Simulation summary

r2SCAN run on K3NaCe2O6 in C2/m finished: CBM effective mass = 25.00 mₑ
r2SCAN run on Nb3S in I-42m finished: resistivity × MFP, worst axis = 34.5 ×10⁻¹⁶ Ω m²
r2SCAN run on SrPd2S4 in P2_1/m finished: electron effective mass along a direction 17° from [101] = 0.49 mₑ, electron mass parallel to the b-axis = 0.84 mₑ, electron effective mass along a direction 12° from [10−1] = 1.1 mₑ
r2SCAN run on Ca3Ni8Pd in R-3m finished: Drude plasma frequency = 3.16 eV, √⟨v_F²⟩ = 3.06 ×10⁵ m/s, ρ0 × λ = 16.9 ×10⁻¹⁶ Ω m², ωp,min = 2.58 eV, largest principal value of ωp = 3.41 eV, best-axis ρλ = 14.3 ×10⁻¹⁶ Ω m²
r2SCAN run on V2MnRu in P4/mmm finished: calculated bandgap = 0.00 eV
r²SCAN+rVV10 run on SrZr2Se4 in Cmcm finished: ε′(633 nm) = 7.1, ε2 at 633 nm = 6.5
r2SCAN run on Ag3(AsF6)F6 in P-1 finished: Nv at 300 K = 2.4e+20 cm^-3, spacing between the uppermost valence band and the next one of like spin = 0.56 eV, depth of the opposite-spin valence-band top below the VBM = 0.10 eV
r²SCAN+rVV10 shifted to the HSE06 gap run on NaGdTeS in R3m finished: calculated offset of the absorption onset above the band gap = 0.54 eV, optical absorption edge at 10 μm⁻¹ (direct transitions only) = 2.76 eV, absorption coefficient at 589 nm from direct transitions = 0.00 per μm, ideal PCE at 0.5 μm absorber thickness (direct transitions only) = 10.3 %
r²SCAN+SOC run on Ba2LaPaO6 in P21/c finished: valence-band spin splitting = 0.00 meV, coefficient α of the SOC-induced valence-band spin splitting = 0.00 eV Å, SOC-induced conduction-band spin splitting = 0.00 meV, spin-splitting coefficient αCB = 0.00 eV Å
r²SCAN+rVV10 run on Cs3CuCl4 in Pmn21 finished: average net Bader charge per Cs atom = 0.86 e, average net Bader charge per Cu atom = 0.57 e, average net Bader charge per Cl atom = -0.78 e
r2SCAN run on LaRh5P2 in Immm finished: second-order elastic constant C44 = 26.3 GPa, second-order elastic constant C55 = 127 GPa, second-order elastic constant C66 = 78.7 GPa
r2SCAN run on Sr2PdZn4Si3 in P-4m2 finished: average net Bader charge per Sr atom = 1.38 e, average net Bader charge per Pd atom = -0.68 e, average net Bader charge per Zn atom = 0.04 e, average net Bader charge per Si atom = -0.75 e
r2SCAN run on Y3Rh8Pt in R-3m finished: optical reflectivity R at 450 nm = 60 %, optical reflectivity R at 550 nm = 63 %, optical reflectivity R at 633 nm = 67 %, optical reflectivity R at 650 nm = 68 %
r2SCAN run on Zr3NiIr2GaAl2 in Amm2 finished: ε′(633 nm) = 5.4, ε2 at 633 nm = 25
r²SCAN+rVV10 run on Th6PdSb2 in P-62m finished: calculated bandgap = 0.00 eV
r2SCAN run on Tl2TiF6 in P-3m1 finished: occupation n_2p per F atom = 5.5, fluorine 2p band centre (filled states only, valence band top at zero) = -2.55 eV